Simulation summary

[DFT-PBE] In2B2AsP3 [No. 42]: density = 4.647 g/cm^3, mean nearest-neighbor separation = 2.197 Å, a = 7.226 Å, lattice parameter b = 7.329 Å, cell length c = 11.31 Å, mean bond length at the As site for 2-fold coordination = 2.212 Å
[DFT (LDA)] rutile-type WO2, (001) surface plane, 5.3 Å film: WF = 4.15 eV; vs experiment: WO2 (P21/c): work function = 4.95 eV
[DFT-PBEsol] AgCuIn4 [No. 97], (100) surface plane, 13.5 Å film: mean nearest-neighbor separation = 2.732 Å, slab thickness between the outermost nuclei = 12.15 Å, minimum nearest-neighbour distance = 2.667 Å
[GFN1-xTB (tight binding)] Si6Sn5Ge [No. 8]: atomic volume = 26.3 Å³/atom
[DFT-PBE] Ba2ZrNbO6 [No. 225], neutral missing Ba atom, 30-atom cell, from the pure elements: ΔE_f = 2.53 eV
[DFT-PBEsol] ordered W0.5Mo0.5Pt [No. 25]: B_0 = 314 GPa
[DFT-HSE06] ordered Na0.5Li0.5AlSe2 [No. 20], neutral F in an interstitial position, 32-atom cell: theoretical width of the largest electronic gap close to E_F = 2.917 eV, theoretical gap between the highest occupied and lowest unoccupied levels = 0.498 eV, total spin moment per cell = 1 μ_B, maximum atom-resolved spin moment = 0.372 μ_B
[PBE+D4] B2 CsCl, (110) surface plane, 5.6 Å film: conduction band minimum below the vacuum level = 1.10 eV